First-principles data

Formula, Space group, Theory, Result
ZrRhIrSn, I-4m2, r2SCAN, D(EF) with spin-orbit interaction 0.18 per eV per atom
SmPt2Ge2, "P4/nmm, #129", r2SCAN, D(EF) with spin-orbit interaction 0.49 per eV per atom
Ba8Au5Ge, "I-4, #82", r2SCAN, D(EF) with spin-orbit interaction 0.75 per eV per atom
PdPtBi4, P4/mmm, r2SCAN+rVV10, D(EF) with spin-orbit interaction 0.35 per eV per atom
TaRuBe, "P-62m, #189", r2SCAN, D(EF) with spin-orbit interaction 0.19 per eV per atom; E_coh with spin-orbit coupling 6.36 eV/atom
Hf4ON, "P2_1/c, #14", r2SCAN, D(EF) with spin-orbit interaction 0.44 per eV per atom; E_coh with spin-orbit coupling 6.90 eV/atom
Sr3Ag3Au, C2/m, r2SCAN, D(EF) with spin-orbit interaction 0.53 per eV per atom
WRuP, "Pnma, #62", r2SCAN, D(EF) with spin-orbit interaction 0.71 per eV per atom; E_coh with spin-orbit coupling 6.04 eV/atom
BiZn2IrO8, "Cmmm, #65", r2SCAN, D(EF) with spin-orbit interaction 0.12 per eV per atom
SbTeSe3, P21/m, r2SCAN+rVV10, D(EF) with spin-orbit interaction 0.08 per eV per atom
Zr12TaIn3, "P4/mmm, #123", r2SCAN, D(EF) with spin-orbit interaction 0.91 per eV per atom
ScAu2Zn2, I4/mmm, r2SCAN, D(EF) with spin-orbit interaction 0.36 per eV per atom
La2Pt5Cu5, "Pmmm, #47", r2SCAN, D(EF) with spin-orbit interaction 0.43 per eV per atom; E_coh with spin-orbit coupling 5.08 eV/atom
OsCl4F2, "P-1, #2", r2SCAN+rVV10, D(EF) with spin-orbit interaction 0.35 per eV per atom; E_coh with spin-orbit coupling 3.19 eV/atom
MgTaFe4, "F-43m, #216", r2SCAN, D(EF) with spin-orbit interaction 0.40 per eV per atom; E_coh with spin-orbit coupling 4.58 eV/atom
La8PtGe5, "I-4, #82", r2SCAN, D(EF) with spin-orbit interaction 0.28 per eV per atom
UCrGa2, "P2_1/m, #11", r2SCAN, D(EF) with spin-orbit interaction 0.50 per eV per atom
Mn3Pt, "I4/mmm, #139", r2SCAN, D(EF) with spin-orbit interaction 0.39 per eV per atom; E_coh with spin-orbit coupling 4.18 eV/atom
YNi2Ir3, "P6/mmm, #191", r2SCAN, D(EF) with spin-orbit interaction 0.78 per eV per atom; E_coh with spin-orbit coupling 5.85 eV/atom
Ti4Ta2C3Sb3, "C2/c, #15", r2SCAN, D(EF) with spin-orbit interaction 0.50 per eV per atom
La2Ir4ZnSi3, "P-4m2, #115", r2SCAN, D(EF) with spin-orbit interaction 0.60 per eV per atom; E_coh with spin-orbit coupling 5.86 eV/atom
Y2WCrSi2C, Cm, r2SCAN, D(EF) with spin-orbit interaction 0.27 per eV per atom; E_coh with spin-orbit coupling 5.74 eV/atom
ZrV2Te6, "C2/m, #12", r2SCAN+rVV10, D(EF) with spin-orbit interaction 0.52 per eV per atom
La4Pt3Ga, Pmm2, r2SCAN, D(EF) with spin-orbit interaction 0.71 per eV per atom
TiPt2Zn2, "Cmmm, #65", r2SCAN, D(EF) with spin-orbit interaction 0.39 per eV per atom; E_coh with spin-orbit coupling 4.22 eV/atom
Hf4Ti2Ga3C3, "C2/c, #15", r2SCAN, D(EF) with spin-orbit interaction 0.31 per eV per atom
Sc3Sb, "Pmmn, #59", r2SCAN, D(EF) with spin-orbit interaction 0.60 per eV per atom
CaRhPtGe2, "I-4m2, #119", r2SCAN, D(EF) with spin-orbit interaction 0.48 per eV per atom
Sc3IrGa2, "P4/mmm, #123", r2SCAN, D(EF) with spin-orbit interaction 0.41 per eV per atom
FeNi5Pt6, "Immm, #71", r2SCAN, D(EF) with spin-orbit interaction 0.92 per eV per atom; E_coh with spin-orbit coupling 5.04 eV/atom
Zr2CoCuSn2, "P3m1, #156", r2SCAN, D(EF) with spin-orbit interaction 0.08 per eV per atom
CaLaAu2Zn2, "P-3m1, #164", r2SCAN, D(EF) with spin-orbit interaction 0.60 per eV per atom